DFT results

| compound | symmetry | system | functional | remark | change in the rigid work of separation per H atom (from the pure crystal's) [eV] | peak traction (in rigid separation) [GPa] | relative change in the peak traction (from the pure crystal's) [%] |
|---|---|---|---|---|---|---|---|
| gallium nitride GaN | P63mc, hexagonal | cleavage through a sheet of interstitial H in the (10-10) plane, WZ phase, H coverage of the plane 3.02 nm⁻² = 1 per 2 primitive surface cells, cell charge q = 0, interlayer distance at the cut 1.84 Å, both surfaces Ga–N terminated | DFT (r2SCAN) | not checked against measurements | -3.34 | 27.7 | -25.9 |